Compound  Space group  Theory  Remark  Result
Ta5Al3  C2/m  r²SCAN  -  reflectance at 450 nm 52 %; reflectance at 550 nm 53 %; reflectance at 633 nm 53 %; reflectance at 650 nm 53 %
AlIn3Au4Sr2  P-4m2, #115  r²SCAN  -  mean Bader effective charge QB of Sr 1.45 e; mean Bader effective charge QB of Au -1.33 e; mean Bader effective charge QB of In 0.38 e; mean Bader effective charge QB of Al 1.28 e
Ni4Fe3V  I4/mmm, #139  r²SCAN  -  C11 251 GPa; C12 176 GPa; C13 138 GPa; C33 322 GPa; C44 130 GPa; C66 166 GPa
I2BrCl  Cmc21, #36  r2SCAN+rVV10  -  electron occupation of the 5p subshell per iodine atom 4.7; centroid of the occupied I 5p PDOS (E_VBM = 0) -2.13 eV; electron occupation of the 4p subshell per bromine atom 5.2; centroid of the occupied Br 4p PDOS (E_VBM = 0) -1.98 eV; electron occupation of the 3p subshell per chlorine atom 5.3; centroid of the occupied Cl 3p PDOS (E_VBM = 0) -2.26 eV
NiCs3Cl5  P-1, #2  r2SCAN+U+rVV10  -  electric field gradient Vzz at Ni 4.87 ×10²¹ V/m²; Ni quadrupolar asymmetry parameter ηQ 0.24; Ni quadrupolar coupling magnitude 19.1 MHz; highest Ni NQR frequency 9.63 MHz
CuFe4Nb  F-43m, #216  r²SCAN  metallic, and in good metals electrons carry most of the heat  Pugh's ratio B/G 1.42; longitudinal sound velocity 5.29 km s⁻¹; speed of sound (transverse waves) 3.19 km s⁻¹; vm 3.53 km s⁻¹; θ_Debye 450 K; minimum lattice thermal conductivity 1.2 W m-1 K-1
SnCuAsSe3  P21/m, #11  r²SCAN  -  electric field gradient Vzz at Cu -2.33 ×10²¹ V/m²; Cu quadrupolar asymmetry parameter ηQ 0.47; Cu quadrupolar coupling magnitude 12.4 MHz; highest Cu NQR frequency 6.43 MHz; electric field gradient Vzz at Sn 7.06 ×10²¹ V/m²; Sn quadrupolar asymmetry parameter ηQ 0.31
In4Sr2Ba  Immm, #71  r²SCAN  -  Fermi-level density of states 0.49 per eV per atom
K2Fe(SO4)2·2H2O  P-1, #2  r2SCAN+U  -  minimum H–O interatomic distance 0.97 Å; minimum S–O interatomic distance 1.47 Å; minimum Fe–O interatomic distance 2.10 Å; minimum K–O interatomic distance 2.75 Å
CrNi2Se6  C2/m, #12  r2SCAN+rVV10  metallic, and in good metals electrons carry most of the heat  Pugh's ratio B/G 5.10; longitudinal sound velocity 3.15 km s⁻¹; speed of sound (transverse waves) 1.24 km s⁻¹; vm 1.41 km s⁻¹; θ_Debye 155 K; minimum lattice thermal conductivity 0.43 W m-1 K-1
Ag3MgSc4  Pmmm, #47  r²SCAN  -  C11 103 GPa; C12 64.2 GPa; C13 64.4 GPa; C22 130 GPa; C23 34.1 GPa; C33 133 GPa
Mn3SiO4F2  Pnma, #62  r2SCAN+U shifted to the HSE06 gap  -  static index of refraction (electronic only) 1.69; electronic contribution to the dielectric constant 2.84; real part of the complex refractive index at 589 nm 1.71; optical birefringence (λ → ∞) 0.008; refractive-index anisotropy at 589 nm 0.009; Abbe's number 51
Co4La2Ge3As  P4mm, #99  r²SCAN  -  total magnetic moment per atom 0.4 μB/atom
MgInSn4  P21/c  r²SCAN  -  ε″ (interband, 0.5 eV) 210; ε″ (interband, 0.75 eV) 105; ε″ (interband, 1 eV) 73; ε″ (interband, 1.25 eV) 57; ε″ (interband, 1.5 eV) 41; ε″ (interband, 2 eV) 23
AgCu3  C2/m, #12  r²SCAN  -  ε″ (interband, 0.5 eV) 30; ε″ (interband, 0.75 eV) 7.3; ε″ (interband, 1 eV) 2.8; ε″ (interband, 1.25 eV) 1.4; ε″ (interband, 1.5 eV) 0.89; ε″ (interband, 2 eV) 5.8
Ga2Ir2Co2MnTi  P-4m2, #115  r²SCAN  -  volume 13 Å3/atom
Ba2Co(AsO4)2  P-1  r2SCAN+U  -  electron DOS mass mde 13 m_e; effective density of states in the conduction band at 300 K 1.1e+21 cm^-3; energy of the next same-spin conduction band above the lowest conduction band 0.21 eV; effective mass (holes) 14 m_e; hole DOS mass mdh 14 m_e; valence band effective density of states Nv at 300 K 1.3e+21 cm^-3
Pu4CdO12  C2/m, #12  r2SCAN+U  -  average Bader volume per Cd atom 15.1 Å³; average Bader volume per Pu atom 15.3 Å³; average Bader volume per O atom 16.0 Å³
Sc6Si2SbSe3  C2/m  r²SCAN  -  Sc 3d contribution to N(EF) in states per eV per Sc atom 0.35; Si 3p contribution to N(EF) in states per eV per Si atom 0.083; Sb 5s contribution to N(EF) in states per eV per Sb atom 0.001; Sb 5p contribution to N(EF) in states per eV per Sb atom 0.083; Se 4p contribution to N(EF) in states per eV per Se atom 0.042
Ba2Rh6SnAs  R-3  r²SCAN  -  reflectance at 450 nm 54 %; reflectance at 550 nm 54 %; reflectance at 633 nm 57 %; reflectance at 650 nm 58 %
Ni3P3O11  P21/c, #14  r2SCAN+U  -  mean Bader effective charge QB of Ni 1.46 e; mean Bader effective charge QB of P 3.86 e; mean Bader effective charge QB of O -1.45 e
BaIn2As2O7  R32  r²SCAN  -  formation energy from the elements -1.8 eV per atom
MnYbFrSe3  Cmcm, #63  r2SCAN+rVV10  -  volume 31 Å3/atom
Au4Cu2Sr  I4/mmm, #139  r²SCAN  -  absorption cross section per unit volume of a small sphere in water from 400 to 700 nm 24 μm²/μm³; absorption cross section per unit volume of a small sphere in water from 700 to 1350 nm 4.1 μm²/μm³
FeSbTe  Pmn21, #31  r²SCAN  -  volume 21 Å3/atom
Rb2PF8  C2/m, #12  r²SCAN  -  volume 18 Å3/atom
Sr3(BH4)3(BO3)  Cmc21  HSE  -  computed Eg 6.0 eV
BaCrF4  I4/mcm  r2SCAN+U  -  valence band effective density of states Nv at 300 K 1.7e+21 cm^-3; energy offset ΔE to the next same-spin valence band 0.00 eV
C5H11F4N2P  P-1, #2  r2SCAN+rVV10  -  mean Bader effective charge QB of C 0.43 e; mean Bader effective charge QB of H 0.01 e; mean Bader effective charge QB of P 3.62 e; mean Bader effective charge QB of N -1.28 e; mean Bader effective charge QB of F -0.83 e
Ga3Mo4Ta2C3  C2/c, #15  r²SCAN  -  electron occupation of the 5d subshell per tantalum atom 3.9; EF-referenced center of mass of the occupied Ta 5d partial DOS -3.80 eV; electron occupation of the 4d subshell per molybdenum atom 5.2; EF-referenced center of mass of the occupied Mo 4d partial DOS -3.49 eV; electron occupation of the 4s subshell per gallium atom 1.1; EF-referenced center of mass of the occupied Ga 4s partial DOS -6.93 eV
Sc3Mg2Cu2  Cmmm  r²SCAN  -  formation energy from the elements -0.1 eV per atom
zinc tetrafluoroborate  C2/m, #12  r2SCAN+rVV10  -  B quadrupolar coupling magnitude 0.799 MHz; highest B NQR frequency 0.400 MHz